Calculated properties

compound	symmetry	case	functional	remark	result
Zn2GaAl3O8	Cm	+1.6% biaxial strain in the (100) plane	GGA-PBEsol	-	E(ε) − E(0) 5.753 meV per atom; ⟨σ∥⟩ (tension positive) 5.859 GPa
C	-	freestanding sheet, uniaxial strain of -3% parallel to the shortest primitive vector	LCBOP (force field)	-	E(ε) − E(0) 24.72 meV per atom; uniaxial stress (tension positive) -10.41 N/m
Fe3 Li3 Se4	Cm, #8	under biaxial strain of -4.5% in the (001) plane, other dimensions fixed	SevenNet-l3i5 (machine-learned potential)	doubtful: it relaxed to a cell whose proportions differ from the given one's by over 8%	E(ε) − E(0) 26.65 meV per atom; ⟨σ∥⟩ (tension positive) -5.102 GPa
Sc2InGaSe6	R3	-2% biaxial strain in the (0001) plane	SevenNet-0 (machine-learned potential)	-	E(ε) − E(0) 5.615 meV per atom; ⟨σ∥⟩ (tension positive) -1.914 GPa
Mo1 Nb4 W3	Pm, #6	under biaxial strain of -3% in the (001) plane	PET-MAD-S 1.6 (machine-learned potential)	-	E(ε) − E(0) 25.08 meV per atom; ⟨σ∥⟩ (tension positive) -8.216 GPa
Pt1 Si2 Ti1	P21/m, #11	under biaxial strain of +2.25% in the (001) plane, other dimensions fixed	PET-MAD-S 1.6 (machine-learned potential)	doubtful: it relaxed to a cell whose proportions differ from the given one's by over 8%	E(ε) − E(0) 10.17 meV per atom; ⟨σ∥⟩ (tension positive) 4.274 GPa
Mo1 S2 Se2 W1	P3m1, #156	under biaxial strain of +1.2% in the (0001) plane	LDA (VWN)	doubtful: it includes the strain energy of another functional's geometry	E(ε) − E(0) 10.59 meV per atom
Ag1 Au2 Cu1 Sn2	Immm, #71	under biaxial strain of -1% in the (010) plane	GGA-PBE	doubtful	E(ε) − E(0) 1.381 meV per atom